DFT results

compound & case & theory & remark & result \\
\hline
adsorbed P2 on Mo(110) & - & RPBE//rev-vdW-DF2 & the same calculation in rev-vdW-DF2 missed its lab check; some starts fell apart, so it may be short-lived & formation energy relative to PH3(g) and H2(g) -2.73 eV \\
N(CH3)2 adsorbed on Si-terminated ZrSi2(021) (axes c < a < b) & - & rev-vdW-DF2 & this method missed its lab check & formation energy E_f with respect to gaseous CH4, NH3 and H2 0.46 eV \\
cyclo[CH2CH2CHCHCH] adsorbed on Si-terminated C49-TiSi2(021) (axes a < c < b) & - & optB88-vdW//rev-vdW-DF2 & the same calculation in rev-vdW-DF2 missed its lab check & formation energy relative to CH4(g) and H2(g) 4.30 eV \\
Cl on O's site in amorphous Ga2O3 & at an O site originally bonded to Ga at 1.81 Å, Ga at 1.87 Å, Ga at 1.92 Å, Fermi level at the conduction band minimum, against ½Cl2 and ½O2 & HISS & a learned potential made the glass; not checked against measurements; one site in one model & defect formation energy E^f[X^q] for q = +1 5.36 eV; defect formation energy E^f[X^q] for q = -1 4.60 eV \\
atomic H adsorbed on Ir(111) precovered with 5.0 O per nm² & 1.61 nm² cell & RPBE//rev-vdW-DF2 & the same calculation in rev-vdW-DF2 missed its lab check on clean surfaces & reaction energy of formation from gaseous H2 -0.25 eV \\
CNH2 adsorbate on IrSi(011) with Si termination, indexed with axes b < a < c & - & rev-vdW-DF2 & this method missed its lab check & formation energy E_f with respect to gaseous CH4, NH3 and H2 1.42 eV \\
an O vacancy holding two H in amorphous Ga-Zn oxide (Ga:Zn = 2:1) & mean over 3 sites with 2 Ga + 1 Zn around the site, Fermi level at the conduction band minimum, against ½O2 and ½H2 & HSE06 & a learned potential made the glass; not checked against measurements & defect formation energy E^f[X^q] for q = 0 4.09 eV \\
substitutional fluorine impurity (F_O) in amorphous In-Ga-Zn-O of composition In:Ga:Zn = 2:1:1 & O site with bonds to Ga (1.86, 1.90 Å) and In (2.05 Å) before defect formation, εF at the CBM, μ = ½E(F2) and ½E(O2) & HSE06 & a learned potential made the glass; not checked against measurements; one site in one model & defect formation energy E^f[X^q] for q = +1 -0.96 eV \\
Ti(N(CH3)2)2Cp(NH) adsorbed on N/Ti-terminated TiN(100) & - & rev-vdW-DF2 & this method missed its lab check; some starts fell apart, so it may be short-lived & formation energy referenced to solid Ti and gas-phase CH4, NH3 and H2 5.46 eV \\
Ti(CH3) adsorbed on Si-terminated TiSi(210) (axes b < c < a) & - & RPBE//rev-vdW-DF2 & the same calculation in rev-vdW-DF2 missed its lab check & formation energy, ΔE_form, using solid Ti, CH4 gas and H2 gas as references 1.19 eV \\
AlCl2 on Al-terminated γ-TiAl(110) & - & r2SCAN+rVV10//rev-vdW-DF2 & the same calculation in rev-vdW-DF2 missed its lab check; the slab's lower magnetic state isn't used & formation energy, ΔE_form, using solid Al, HCl gas and H2 gas as references -3.68 eV \\
C2 adsorbate on the Co/Si-terminated CoSi(100) slab with a pre-existing Si adlayer of 15.4 atoms nm⁻² & supercell area of 1.17 nm² & RPBE//rev-vdW-DF2 & the same calculation in rev-vdW-DF2 missed its lab check on clean surfaces; the surface itself rearranges & formation energy relative to CH4(g) and H2(g) 4.42 eV; coverage-induced change in adsorption energy from the clean surface (positive if weaker) -0.11 eV \\